| Formula | Symmetry | Theory | Result |
|---|---|---|---|
| Ba3SeO6 | C2/m | r²SCAN+rVV10 | magnetic moment per atom 0.0 μB per atom |
| trigonal Nb₃TeI₃Cl₄ | P3m1 | DD-r²SCANH with spin-orbit coupling | DD-r²SCANH Eg(min. direct) − Eg(fundamental) 0.05 eV |